Calculated properties

the aqueous cleavage of the Si-N bond of Si(OH)2-NH in the ring Si(OH)2NH(SiH2NH)3 (a cluster model of silicon nitride) by water, 3 further explicit waters, in pure water, associative path / PBE0-D3(BJ)/SMD//B3LYP-D4 (remark: this method missed its lab check) / Gibbs energy of the reactant complex relative to the separated reactants (25 °C): 6.0 kJ/mol / Gibbs energy of the first transition state relative to the separated reactants (Si-O forms, 25 °C): 65.1 kJ/mol / Gibbs energy of the first intermediate relative to the separated reactants (adduct, 25 °C): 61.1 kJ/mol / Gibbs energy of the second transition state relative to the separated reactants (3 H transfers, 25 °C): 79.0 kJ/mol / Gibbs energy of the second intermediate relative to the separated reactants (adduct, 25 °C): 42.1 kJ/mol / Gibbs energy of the third transition state relative to the separated reactants (Si-N breaks, 25 °C): 44.0 kJ/mol
the aqueous oxidation of the Ge-Si bond of GeH2(OH)-SiH3 (a cluster model of SiGe) by H2O2, 3 further explicit waters, etchant at 1 mol/L, multistep oxidation / r2SCAN-D4/SMD//B3LYP-D4 (remark: this method missed its lab check) / Gibbs energy of the reactant complex relative to the separated reactants (25 °C): 15.6 kJ/mol / Gibbs energy of the first transition state relative to the separated reactants (Si-O forms and 2 H transfers, 25 °C): 64.9 kJ/mol / Gibbs energy of the intermediate relative to the separated reactants (with the bond whole, 25 °C): 56.3 kJ/mol / Gibbs energy of the second transition state relative to the separated reactants (Ge-O forms, Ge-Si breaks, O-O breaks and 2 H transfers, 25 °C): 60.1 kJ/mol / Gibbs energy of the product complex relative to the separated reactants (25 °C): -428.2 kJ/mol
attack of water that breaks the Ge–Ge bond of the SiGe cluster model GeH(GeH3)(SiH3)-GeH3 in the aqueous phase, 3 further explicit waters, in pure water, direct path with no adduct / r2SCAN-D4/SMD//B3LYP-D4 (remark: this method missed its lab check) / Gibbs energy of the reactant complex relative to the separated reactants (25 °C): 19.3 kJ/mol / Gibbs energy of the first transition state relative to the separated reactants (2 Ge-O bonds form and Ge-Ge breaks, 25 °C): 179.2 kJ/mol / Gibbs energy of the intermediate relative to the separated reactants (with the bond broken and a new group on the center, 25 °C): 170.8 kJ/mol / Gibbs energy of the product complex relative to the separated reactants (25 °C): 48.0 kJ/mol
the aqueous oxidation of the Ge-Si bond of GeH(SiH3)(OH)-SiH3 (a cluster model of SiGe) by HO2⁻, 3 further explicit waters, etchant at 1 mol/L, multistep oxidation / ωB97M-V/SMD//B3LYP-D4 (remark: this method missed its lab check) / Gibbs energy of the reactant complex relative to the separated reactants (25 °C): 21.5 kJ/mol / Gibbs energy of the intermediate relative to the separated reactants (with the bond whole, 25 °C): 7.0 kJ/mol / Gibbs energy of the second transition state relative to the separated reactants (Ge-O forms, Ge-Si breaks and O-O breaks, 25 °C): 34.0 kJ/mol / Gibbs energy of the product complex relative to the separated reactants (25 °C): -449.4 kJ/mol
oxidation of the Si–H bond in the silicon cluster model Si(SiH3)2F–H by HO2⁻ in aqueous solution, 3 further explicit waters, etchant at 1 mol/L, multistep oxidation / PBE0-D3(BJ)/SMD//B3LYP-D4 (remark: this method missed its lab check) / Gibbs energy of the reactant complex relative to the separated reactants (25 °C): 12.1 kJ/mol / Gibbs energy of the intermediate relative to the separated reactants (adduct, 25 °C): -21.7 kJ/mol / Gibbs energy of the second transition state relative to the separated reactants (H-O forms, Si-H breaks, O-O breaks and H transfer, 25 °C): 21.6 kJ/mol / Gibbs energy of the product complex relative to the separated reactants (25 °C): -445.7 kJ/mol
the aqueous cleavage of the Si-Si bond of Si(SiH3)(SnH3)(OH)-SiH3 (a cluster model of SiGeSn) by OH⁻, 3 further explicit waters, etchant at 1 mol/L, associative path / ωB97M-V/SMD//B3LYP-D4 (remark: this method missed its lab check) / Gibbs energy of the reactant complex relative to the separated reactants (25 °C): -18.1 kJ/mol / Gibbs energy of the first transition state relative to the separated reactants (Si-O forms and H transfer, 25 °C): 31.1 kJ/mol / Gibbs energy of the first intermediate relative to the separated reactants (adduct, 25 °C): 22.6 kJ/mol / Gibbs energy of the second intermediate relative to the separated reactants (with the bond broken and a new group on the center, 25 °C): 2.2 kJ/mol / Gibbs energy of the third transition state relative to the separated reactants (H transfer, 25 °C): 5.7 kJ/mol / Gibbs energy of the product complex relative to the separated reactants (25 °C): -97.2 kJ/mol
the aqueous cleavage of the Si-O bond of Si(OH)F2-OSiH3 (a cluster model of SiO2) by HF2⁻, 2 further explicit waters, etchant at 1 mol/L, associative path / DLPNO-CCSD(T)/CBS//B3LYP-D4 plus ωB97M-V/SMD solvation (remark: this method missed its lab check) / Gibbs energy of the reactant complex relative to the separated reactants (25 °C): 13.1 kJ/mol / Gibbs energy of the first transition state relative to the separated reactants (Si-F forms, 25 °C): 21.6 kJ/mol / Gibbs energy of the first intermediate relative to the separated reactants (adduct, 25 °C): -4.4 kJ/mol / Gibbs energy of the second transition state relative to the separated reactants (Si-F forms and 3 H transfers, 25 °C): 40.5 kJ/mol / Gibbs energy of the second intermediate relative to the separated reactants (adduct, 25 °C): -19.7 kJ/mol / Gibbs energy of the third transition state relative to the separated reactants (3 H transfers, 25 °C): 27.6 kJ/mol
aqueous reaction Si(NHSiH3)3-NH2 + NH2O⁻ (Si–N scission, SiN_x cluster model), 3 further explicit waters, etchant at 1 mol/L, associative path / ωB97M-V/SMD//B3LYP-D4 (remark: this method missed its lab check) / Gibbs energy of the reactant complex relative to the separated reactants (25 °C): 19.1 kJ/mol / Gibbs energy of the first transition state relative to the separated reactants (Si-O forms, 25 °C): 55.2 kJ/mol / Gibbs energy of the first intermediate relative to the separated reactants (adduct, 25 °C): 40.4 kJ/mol / Gibbs energy of the second transition state relative to the separated reactants (H transfer, 25 °C): 46.7 kJ/mol / Gibbs energy of the second intermediate relative to the separated reactants (adduct, 25 °C): 38.1 kJ/mol / Gibbs energy of the third transition state relative to the separated reactants (Si-O forms, 25 °C): 65.0 kJ/mol
aqueous cleavage of the Si-Si bond of Si(OSiH3)2(SiH3)-SiH3 (a cluster model of silicon under its native oxide) by water, 3 further explicit waters, in pure water, direct path with no adduct / ωB97M-V/SMD//B3LYP-D4 (remark: this method missed its lab check) / Gibbs energy of the reactant complex relative to the separated reactants (25 °C): 27.6 kJ/mol / Gibbs energy of the first transition state relative to the separated reactants (Si-O forms, Si-Si breaks and H transfer, 25 °C): 89.9 kJ/mol / Gibbs energy of the intermediate relative to the separated reactants (with the bond broken and a new group on the center, 25 °C): 70.7 kJ/mol / Gibbs energy of the second transition state relative to the separated reactants (3 H transfers, 25 °C): 74.3 kJ/mol / Gibbs energy of the product complex relative to the separated reactants (25 °C): -100.4 kJ/mol